First-principles data

Compound & Space group & Case & Method & Calculated band gap [eV] \\
\hline
Sc3Ir2Co & P-3m1 & (10-10) surface, 11.6 Å film & HSE06 & 0.00 \\
KNaZnSe2 & C2/c & (001) surface, 5.4 Å film & HSE06 & 2.85 \\